1. rhombohedral Pr2Sr2As3Br (space group R-3m): r2SCAN+rVV10 theoretical density 5.27 g/cm^3, energy relative to the most stable decomposition products 18 meV per atom
2. Sc2Ir2GeSi (space group Pmc21): r²SCAN theoretical density 9.77 g/cm^3, energy relative to the most stable decomposition products 13 meV per atom, cohesive energy of the solid 6.28 eV/atom, density of states at the Fermi level 0.23 per eV per atom
3. cubic copper(II) oxide (CuO) (space group Pm-3m): r2SCAN+U theoretical density 6.66 g/cm^3, energy relative to the most stable decomposition products 413 meV per atom, density of states at the Fermi level 0.09 per eV per atom [measured: CuO (monoclinic, C2/c): density = 6.45 g/cm³ (293 K)]
4. tetragonal Nb3AlO8 (space group P-4m2): r²SCAN theoretical density 4.85 g/cm^3, cohesive energy of the solid 6.64 eV/atom, density of states at the Fermi level 0.254 per eV per atom
5. cubic PbPtZr6 (space group F4_132): r²SCAN theoretical density 9.17 g/cm^3, cohesive energy of the solid 5.79 eV/atom, density of states at the Fermi level 0.836 per eV per atom
6. monoclinic SnRbCs3O4 (space group P2_1/c): r²SCAN theoretical density 4.87 g/cm^3, energy relative to the most stable decomposition products -6 meV per atom, cohesive energy of the solid 3.56 eV/atom
7. monoclinic VPb2Tl2O5 (space group P2_1/m): r2SCAN+U theoretical density 5.91 g/cm^3, energy relative to the most stable decomposition products 79 meV per atom
8. monoclinic Zr3Te4Se2 (space group C2/m): r2SCAN+D4 theoretical density 5.77 g/cm^3, energy relative to the most stable decomposition products 8 meV per atom, density of states at the Fermi level 0.07 per eV per atom